Computed values

crystal	method	remark	result
RuB2(001) (Pmmn) deposited on AlNbO4(20-1) (C2/m)	r2SCAN+rVV10	this method failed a lab check: work of separation	interfacial work of separation 1.09 J/m^2
F-43m CdTe(110) on R-3m RbHoSe2(10-14)	r2SCAN+rVV10	-	interfacial work of separation 0.389 J/m^2; minimum interfacial distance 2.70 Å; interface dipole potential 0.817 eV